Computed values

Formula; Space group; System; Theory; Remark; Result
CaBeSi; F-43m; -; DFT (PBEsol); without LO-TO splitting; ω_max(Γ) 353 cm⁻¹
orthorhombic O5V2; Pmmn; +3% equibiaxial strain in (100), other strain components zero; DFT (r2SCAN); -; "average nearest-neighbor distance ⟨d_NN⟩ 1.691 Å; shortest O nearest-neighbour distance 1.571 Å; maximum distance from O to its first-shell neighbors 2.084 Å"
Mg2Si; Fm-3m; uniaxial strain ε = +1.2% along [001]; WC; -; lowest zone-center optical phonon frequency (negative if imaginary) 248.7 cm⁻¹
MgN2Zr; I41/amd; -; PBEsol on HSE06 bands+SOC; -; "μ_h in the basal plane at room temperature 162.8 cm²/(V s); c-axis hole mobility at room temperature 137.5 cm²/(V s); in-plane averaged hole mobility μ_h (strained plane, T = 300 K) 162.8 cm²/(V s); hole mobility μ_⊥ at room temperature (perpendicular to the strain plane) 137.5 cm²/(V s)"
Ag3Ir; Cmmm; -; DFT (PBEsol); -; "average DOS within approximately ±0.2 eV of the Fermi level 0.702 states/eV per atom; ⟨v_F⟩ 4.034 10⁵ m/s; direction-averaged Drude plasma frequency 5.546 eV; direction-averaged ρλ 9.667 10⁻¹⁶ Ω m²"
B3NP2; Imm2; -; PBEsol on HSE06 bands+SOC; -; "spherically averaged electron mobility μ_n (300 K) 502.8 cm²/(V s); μ_e along the stress axis at room temperature 831.5 cm²/(V s); mean electron mobility transverse to the applied stress at room temperature 338.5 cm²/(V s); hole mobility parallel to the applied stress at room temperature 200.9 cm²/(V s)"
Ba4GeO8Si; Pmn21; under an applied pressure of 4 GPa; DFT (r2SCAN); -; lowest zone-center optical phonon frequency (negative if imaginary) 56.02 cm⁻¹
orthorhombic LaO4Ta; -; -; hybrid DFT (HSE06); -; formation energy -3.4 eV/atom
As2GaIn3N2; Cm; +1% equibiaxial strain in (010), other strain components zero; PET-MAD-S 1.6+D3(BJ) (machine-learned potential); without LO-TO splitting; ω_max(Γ) 522 cm⁻¹
Ag2Au3Sn; R32; -; optB86b-vdW; -; average DOS within approximately ±0.2 eV of the Fermi level 0.250 states/eV per atom
Si7Sn5; P3m1; -; DFT (LDA); -; formation energy 0.2 eV/atom
GaGd3O6; Cm; -; DFT (r2SCAN); -; formation energy -3.1 eV/atom
BiCsS2; R-3m; -; WC; -; electron band mass 0.23 m₀
CuGa2Ni2RuV2; C222; -; PET-OMat-S (machine-learned potential); without LO-TO splitting; ω_max(Γ) 281 cm⁻¹
Mo3V; P4/mmm; -; DFT (r2SCAN); -; "average DOS within approximately ±0.2 eV of the Fermi level 0.465 states/eV per atom; ⟨v_F⟩ 7.079 10⁵ m/s; direction-averaged Drude plasma frequency 7.290 eV; ħω_p,ab 7.305 eV; free-carrier plasma energy in the c direction 7.259 eV; direction-averaged ρλ 8.114 10⁻¹⁶ Ω m²"
GeMg2O6Ti; C2/m; -; SevenNet-l3i5 (machine-learned potential); -; volume 10 Å3/atom
ILi3O; Pm-3m; -; hybrid DFT (HSE06); -; calculated minimum direct band gap 5.351 eV
MgCdZn2O4; Pmm2; -; r²SCAN+rVV10; doubtful; harmonic mean of the directional hole effective masses 0.731 m₀
AlRu3Ti2; P-3m1; -; PET-OMAD-S (machine-learned potential); -; "speed of sound (shear waves, polycrystal) 3.494 km/s; θ_D from elastic constants 483.9 K"
wurtzite BeO; P63mc; +2% (10-10) biaxial strain; r²SCAN+D3(BJ); -; "strain-induced change in total energy 8.021 meV per atom; mean biaxial stress (tension positive) 9.717 GPa"
Br6CdGaRb; P312; -; DD-RSH-CAM; -; calculated band gap E_g 5.3 eV
C4Ti3V; I4/mmm; -; GFN1-xTB (tight binding); without LO-TO splitting; ω_max(Γ) 564 cm⁻¹
LaGaAl; P-6m2; -; vdW-DF3-opt1; -; calculated band gap E_g 0.0 eV
MnV3; P4/mmm; -; DFT (PBEsol); -; bulk modulus K 228 GPa